First-principles data

[r²SCAN] RbGaSbH (P3m1), Bi substituting for Sb, 1 in 9: unit cell dimension a = 4.409 Å, c-axis length = 6.297 Å, average distance from the dopant site to its 3 nearest neighbors = 2.761 Å, relative change in volume per atom = 0.567 %
[r²SCAN] As2GeZn (#115), silicon-for-germanium substitution, 1 in 8: unit cell dimension a = 3.969 Å, c-axis length = 5.684 Å, average distance from the dopant site to its 4 nearest neighbors = 2.396 Å, relative change in volume per atom = -0.618 %
[r2SCAN+D3(BJ)] sulphotsumoite (Bi3STe2): unit cell dimension a = 4.323 Å, c-axis length = 23.79 Å; vs experiment: a = 4.316, c = 23.43 Å (sulphotsumoite)
[r²SCAN] Ti6In2N (P4/mmm), Sn substituting for Ti (14-fold site), 4.17% Sn: unit cell dimension a = 4.222 Å, c-axis length = 8.274 Å, average distance from the dopant site to its 2 nearest neighbors = 2.284 Å, relative change in volume per atom = 1.822 %
[r²SCAN] FeInPd6 (#123), manganese-for-iron substitution, 1 in 4: unit cell dimension a = 3.946 Å, c-axis length = 7.825 Å, average distance from the dopant site to its 12 nearest neighbors = 2.760 Å, relative change in volume per atom = 0.308 %
[r²SCAN] As2BaLaNi2 (#164), lead-for-arsenic substitution, 1 in 8: unit cell dimension a = 4.182 Å, c-axis length = 9.060 Å, average distance from the dopant site to its 3 nearest neighbors = 2.638 Å, relative change in volume per atom = 2.868 %
[r²SCAN] CuFe2Zr3 (#123): unit cell dimension a = 3.154 Å, c-axis length = 9.795 Å, crystal density = 7.653 g cm⁻³, average nearest-neighbor distance ⟨dNN⟩ = 2.750 Å, mean nearest-neighbour (NN) distance of zirconium for a coordination number of 13 = 2.916 Å
[r²SCAN] LiSeAsS (Pm): unit cell dimension a = 3.925 Å, b lattice parameter = 3.755 Å, c-axis length = 5.675 Å
[HSE] RbKPdBr4 (Pmmm), Cl substituting for Br, 1 in 16: unit cell dimension a = 4.479 Å, b lattice parameter = 7.478 Å, c-axis length = 7.703 Å, average distance from the dopant atom to the nearest neighboring atom = 2.325 Å, relative change in volume per atom = -0.787 %
[HSE] α-Ga2O3 (#167), arsenic-for-oxygen substitution, 1 in 24: unit cell dimension a = 5.079 Å, c-axis length = 13.65 Å, average distance from the dopant site to its 4 nearest neighbors = 2.310 Å, relative change in volume per atom = 5.578 %
[r²SCAN] OSr2Te (#129), bismuth-for-tellurium substitution, 1 in 8: unit cell dimension a = 4.804 Å, c-axis length = 9.502 Å, average distance from the dopant site to its 14 nearest neighbors = 3.704 Å, relative change in volume per atom = 0.591 %
[r²SCAN] Pt2SbSe3 (#147), arsenic-for-antimony substitution, 1 in 6: unit cell dimension a = 7.664 Å, c-axis length = 5.029 Å, average distance from the dopant site to its 6 nearest neighbors = 2.905 Å, relative change in volume per atom = -0.850 %
[r²SCAN] GeO5SnSr (#15), antimony-for-tin substitution, 1 in 4: unit cell dimension a = 6.928 Å, b lattice parameter = 9.354 Å, c-axis length = 7.366 Å, average distance from the dopant site to its 6 nearest neighbors = 2.077 Å, relative change in volume per atom = 1.076 %
[r²SCAN] BaCuN (P42/mmc), Cs substituting for Ba, 1 in 8: unit cell dimension a = 3.751 Å, c-axis length = 8.401 Å, average distance from the dopant site to its 4 nearest neighbors = 2.968 Å, relative change in volume per atom = 1.113 %
[r²SCAN] AuGeLaZn2 (#107), nickel-for-gold substitution, 1 in 5: unit cell dimension a = 4.249 Å, c-axis length = 10.98 Å, average distance from the dopant site to its 5 nearest neighbors = 2.410 Å, relative change in volume per atom = -1.685 %
[r²SCAN] As4Ga7P3 (#44), tin-for-gallium substitution (site 4 of 7), 1 in 14: unit cell dimension a = 4.000 Å, b lattice parameter = 3.969 Å, c-axis length = 39.13 Å, average distance from the dopant site to its 4 nearest neighbors = 2.583 Å, relative change in volume per atom = 2.547 %
[r²SCAN] O6PbSc2Zr (#146), iron-for-scandium substitution (site 2 of 2), 1 in 8: unit cell dimension a = 5.556 Å, c-axis length = 14.52 Å, average distance from the dopant site to its 6 nearest neighbors = 2.080 Å, relative change in volume per atom = -0.981 %
[r²SCAN] BeCdSn2As4 (I-42m): unit cell dimension a = 5.901 Å, c-axis length = 11.49 Å
[GGA-PBEsol] AlCa2F8, (100)-oriented film, about 13 Å thick (on the ordered crystal's own axes): unit cell dimension a = 4.493 Å, b lattice parameter = 7.045 Å, average nearest-neighbor distance ⟨dNN⟩ = 1.958 Å, thickness t measured between outermost atomic centres = 11.10 Å
[HSE] Cd2Cs2OSe2 (#2): unit cell dimension a = 13.48 Å, b lattice parameter = 4.391 Å, c-axis length = 8.347 Å, crystal density = 5.229 g cm⁻³, average nearest-neighbor distance ⟨dNN⟩ = 2.581 Å, mean nearest-neighbour (NN) distance of cesium for a coordination number of 2 = 3.134 Å
[r2SCAN+D3(BJ)] 1T-Te2Ti (#164), gallium-for-titanium substitution, 1 in 9: unit cell dimension a = 3.810 Å, c-axis length = 6.514 Å, average distance from the dopant site to its 6 nearest neighbors = 2.803 Å, relative change in volume per atom = 1.046 %
[r²SCAN] GeInMg2Sr (#107), gold-for-magnesium substitution, 1 in 10: unit cell dimension a = 4.534 Å, c-axis length = 12.20 Å, average distance from the dopant site to its 8 nearest neighbors = 2.973 Å, relative change in volume per atom = -1.654 %
[r²SCAN] GeSi6Sn (#38), carbon-for-germanium substitution, 1 in 4: unit cell dimension a = 3.904 Å, b lattice parameter = 7.862 Å, c-axis length = 11.06 Å, average distance from the dopant site to its 4 nearest neighbors = 2.034 Å, relative change in volume per atom = -3.919 %
[r²SCAN] β-BaCu2S2, strontium-for-barium substitution, 1 in 5: unit cell dimension a = 3.867 Å, c-axis length = 12.62 Å, average distance from the dopant site to its 8 nearest neighbors = 3.221 Å, relative change in volume per atom = -1.205 %
[r²SCAN] TiW (#146), vanadium-for-titanium substitution (12-fold site), 1 in 16: unit cell dimension a = 7.148 Å, c-axis length = 8.775 Å, average distance from the dopant site to its 12 nearest neighbors = 2.793 Å, relative change in volume per atom = -0.529 %
[r²SCAN] Ba4BrSbSe2 (#139), sulfur-for-selenium substitution, 1 in 8: unit cell dimension a = 6.781 Å, c-axis length = 13.61 Å, average distance from the dopant site to its 6 nearest neighbors = 3.345 Å, relative change in volume per atom = -0.554 %
[HSE] Ga2InP2Sb (#44): unit cell dimension a = 4.092 Å, b lattice parameter = 4.130 Å, c-axis length = 17.57 Å, crystal density = 4.898 g cm⁻³, average nearest-neighbor distance ⟨dNN⟩ = 2.473 Å, closest atom–atom distance = 2.418 Å
[HSE] InO4V-III, zinc-for-vanadium substitution, 1 in 6: unit cell dimension a = 5.770 Å, b lattice parameter = 8.558 Å, c-axis length = 6.667 Å, average distance from the dopant site to its 4 nearest neighbors = 1.892 Å, relative change in volume per atom = 0.709 %
[r²SCAN] Mn2O3Ra (#12): unit cell dimension a = 5.694 Å, b lattice parameter = 10.86 Å, c-axis length = 3.681 Å
[r²SCAN] Br2Cl4PtTl2 (#139), antimony-for-platinum substitution, 1 in 4: unit cell dimension a = 7.102 Å, c-axis length = 10.14 Å, average distance from the dopant site to its 6 nearest neighbors = 2.569 Å, relative change in volume per atom = 1.685 %
[r²SCAN] LaNiRhSbSn (#129): unit cell dimension a = 4.438 Å, c-axis length = 10.49 Å
[r²SCAN] MnNiSn (#216): unit cell dimension a = 5.897 Å, crystal density = 7.526 g cm⁻³, average nearest-neighbor distance ⟨dNN⟩ = 2.553 Å, closest atom–atom distance = 2.553 Å